Crystal & Symmetry & System & Theory & Remark & Result & measured \\
\hline
wurtzite ZnSe & P63mc & (11-20) surface, 6.1 Å film & LDA & - & E_vac − E_VBM 5.9 eV & ZnSe (phase not stated): ionisation energy = 6.82 eV (photothreshold) \\
Li6SbAs & #166 & neutral Sb-site vacancy, calculated in a cell of 32 atoms & r2SCAN & - & largest local spin magnetic moment μ_spin 0.026 μB & - \\
W3GeSi5(010) surface & #42 & 13.7 Å thick & optB86b-vdW & - & workfunction 4.6 eV & - \\
Ag3Cd(0001) surface & #194 & 9.5 Å thick & MACE-MPA-0 (machine-learned potential) & - & specific surface energy 0.7 J m⁻² & - \\
B2NP & #156 & - & PBE & - & average electron effective mass 0.42 m_e & - \\
TiIn & P4/mmm & (110) surface, 10.5 Å film & PBEsol & - & workfunction 4.2 eV & - \\
beta-CuPd & - & - & PBEsol & doubtful & DOS within ~0.4 eV of E_F 0.654 states/eV per atom & - \\
PbSnSeTe(11-20) surface & #160 & 6.6 Å thick & HSEsol & - & E_vac − E_VBM 4.7 eV & - \\
KNaLi6Pb2O8 & #1 & neutral Pb antisite on the Li site (site 6 of 6), calculated in a cell of 36 atoms & r2SCAN & - & average displacement of first-nearest-neighbor atoms away from the defect site 0.276 Å; largest displacement of a host atom 0.510 Å & - \\
ZrSnS4 & #164 & Se substitutional on S (site 2 of 4), 1 in every 24 substituted & PBE+D3(BJ) & - & ΔE_sub 0.3 eV & - \\
GeSiN2O(001) surface & #4 & 9.7 Å thick & HSE06@PBE & - & calculated direct band gap 4.227 eV & - \\
BaNi2P2(101) surface & #139 & 11.3 Å thick & SevenNet-0 (machine-learned potential) & - & specific surface energy 0.5 J m⁻² & - \\
Cu2Al5 & P-1 & - & LDA & - & lattice parameter a 2.733 Å; b lattice parameter 6.013 Å; c-axis lattice parameter 6.505 Å; calculated density 4.337 g cm⁻³; average nearest-neighbor distance 2.538 Å; minimum atomic pair distance r_min 2.522 Å & - \\
Ru2Cu3Al5(110) surface & #12 & 11.9 Å thick & PBEsol & - & average nearest-neighbor distance 2.481 Å; film thickness measured between the outermost atomic centers 10.97 Å; minimum atomic pair distance r_min 2.436 Å & - \\
W2Mo3(010) surface & #69 & 6.7 Å thick & PBEsol & - & workfunction 4.9 eV & - \\
Cs2BrCl(11-20) surface & #166 & 5.0 Å thick & LAK & - & E_vac − E_VBM 5.9 eV & - \\